Simulation summary

## ordered Sn0.25Si0.25Ge0.5 [R3m, rhombohedral]
PET-MAD-S 1.6 (machine-learned potential) results
average volume per atom: 25 A^3/atom

## tungsten (W) [Fm-3m, cubic]
r2SCAN+rVV10 results
remark: doubtful: the cell is unstable against strain in DFT
single-crystal elastic constant C11: 12.60 GPa
single-crystal elastic constant C12: 464.1 GPa
single-crystal elastic constant C44: -210.5 GPa

## Au3Cu3Sn5In [P3m1, trigonal]
LDA results
remark: doubtful: it includes the strain energy of another functional's geometry
E_form: -0.1 eV atom⁻¹

## NaBiZr2O6 [P4mm]
HSE06 results
calculated minimum direct band gap: 4.211 eV